DFT results

PbZn3LaSi in P63/mmc, no. 194 by PET-OMat-S (machine-learned potential) (remark: doubtful: the cell and its end members may not have kept one structure) -> energy of mixing from LaZn3Si2 and LaZn3Pb2 in the P6/mmm structure 82.79 meV/atom